## Fe6Sc2N [P4/mmm], on the lattice of Fe6Ga2N
GGA-PBEsol results
remark: doubtful
magnetization M: 0.88 μB/atom